DFT results

Formula; Space group; Case; Theory; Remark; Isotropic ¹¹⁵In hyperfine coupling a [MHz]; Axial ¹¹⁵In hyperfine coupling b (A∥ = a + 2b) [MHz]
cubic indium(III) oxide; -; O–Ti complex (O_i–Ti_In), charge 0, spin 1/2, on the In site with 6 O at a mean 2.19 Å, about C1 symmetry, nucleus: In with 6 O at 2.12 to 2.20 Å, 3.76 Å from the atom with the most spin; PBEsol on HSE06 geometries; "this charge is never the stable one; the isotropic part lacks core polarization"; -42.6; 2.16
IGZO; #10; Li at the Zn position (LiZn), Ga and Zn ordered in rows, charge 0, spin 1/2, about C1 symmetry, nucleus: In with 6 O at 2.14 to 2.26 Å, 3.11 Å from the atom with the most spin; PBEsol on HSE06 geometries; the isotropic part lacks core polarization; -17.7; -0.25